Calculated properties

With DFT (r2SCAN), we obtain for BaNi2Ga [P63/mmc, No. 194] a nearest-neighbour Ni–Ga distance of 2.43 Å and a nearest-neighbour Ba–Ni distance of 2.99 Å. Calculations on Sr2Ca17 [R-3m, No. 166] with DFT (r2SCAN) yield a dNN(Ca–Ca) of 3.68 Å and a nearest-neighbour Sr–Ca distance of 4.40 Å. With DFT (r2SCAN), we obtain for BaAgInSn2 [I4mm, No. 107] a nearest-neighbour Ag–In distance of 2.73 Å, a nearest-neighbour Ag–Sn distance of 2.84 Å and a nearest-neighbour Ba–In distance of 3.72 Å. Calculations on Cs3RuF7 [P4/mbm, No. 127] with DFT (r2SCAN) yield a nearest-neighbour Ru–F distance of 1.92 Å and a nearest-neighbour Cs–F distance of 2.96 Å. Calculations on DyCuSb2 [P4/nmm, No. 129] with DFT (r2SCAN) yield a nearest-neighbour Cu–Sb distance of 2.65 Å, a dNN(Sb–Sb) of 3.01 Å and a nearest-neighbour Dy–Sb distance of 3.15 Å. With DFT (r2SCAN), we obtain for NbNi4B2 [Cmmm, No. 65] a dNN(B–B) of 1.76 Å, a nearest-neighbour Ni–B distance of 2.09 Å and a nearest-neighbour Nb–B distance of 2.53 Å. Calculations on Ba4O3 [R-3m, No. 166] with r²SCAN+rVV10 yield a nearest-neighbour Ba–O distance of 2.62 Å. With DFT (r2SCAN), we obtain for CaPd2Ga3 [P6/mmm, No. 191] a nearest-neighbour Pd–Ga distance of 2.57 Å and a nearest-neighbour Ca–Pd distance of 2.97 Å. With r²SCAN+rVV10, we obtain for C15H15CuN2O6P [P-1, No. 2] a nearest-neighbour Cu–O distance of 1.94 Å. With r²SCAN+U, we obtain for Ag4FeF8 [C2/m, No. 12] a nearest-neighbour Fe–F distance of 1.93 Å and a nearest-neighbour Ag–F distance of 2.23 Å. With DFT (r2SCAN), we obtain for Ca3In12Ga [P4/mmm] a nearest-neighbour In–Ga distance of 3.22 Å, a dNN(In–In) of 3.22 Å and a nearest-neighbour Ca–In distance of 3.29 Å. Calculations on C15H13BrCl2N2O3 [P-1, No. 2] with r²SCAN+rVV10 yield a nearest-neighbour C–Cl distance of 1.72 Å and a nearest-neighbour C–Br distance of 1.89 Å. With DFT (r2SCAN), we obtain for Zr8Ni3Au [C222, No. 21] a nearest-neighbour Ni–Au distance of 2.63 Å, a dNN(Ni–Ni) of 2.63 Å and a nearest-neighbour Zr–Ni distance of 2.70 Å. Calculations on Rh2IrS6 [C2/m] with DFT (r2SCAN) yield a nearest-neighbour Rh–S distance of 2.33 Å and a nearest-neighbour Ir–S distance of 2.35 Å. With DFT (r2SCAN), we obtain for Ti6TaIn5 [Cmmm, No. 65] a nearest-neighbour Ti–Ta distance of 2.90 Å, a nearest-neighbour Ti–In distance of 2.91 Å and a dNN(In–In) of 2.99 Å. With DFT (r2SCAN), we obtain for LuNiGe2 [Immm] a nearest-neighbour Ni–Ge distance of 2.32 Å, a nearest-neighbour Lu–Ge distance of 2.85 Å and a nearest-neighbour Lu–Ni distance of 3.05 Å.